optB86b-vdW on r2SCAN geometries gives dissolved Sc in MoSi2 in I4/mmm (rich limits set by the pure elements or spontaneous vacancies, ignoring other compounds) (remark: the same calculation in r2SCAN missed its lab check; may not be converged with the cell's size; this route is in doubt) an activation energy for Mo-vacancy-mediated diffusion at equilibrium under Mo-rich conditions, referenced to the most stable site of 10.51 eV and an equilibrium activation energy Q for diffusion via Mo vacancies in the Si-rich limit, measured from its lowest-energy site of 7.95 eV.
PBEsol on r2SCAN geometries gives dissolved Ti in Mo3Al in Pm-3n (rich limits set by the pure elements or spontaneous vacancies, ignoring other compounds) (remark: the same calculation in r2SCAN missed its lab check; this route is in doubt) an activation energy for Mo-vacancy-mediated diffusion at equilibrium under Mo-rich conditions, referenced to the most stable site of 6.76 eV and an equilibrium activation energy Q for diffusion via Mo vacancies in the Al-rich limit, measured from its lowest-energy site of 6.44 eV.